| Crystal | Space group | System | Method | Density of states within about 0.2 eV of the Fermi energy [states/eV per atom] |
|---|---|---|---|---|
| Nb2CN | Cmc21 | (110) surface, 12.4 Å film | LDA | 0.529 |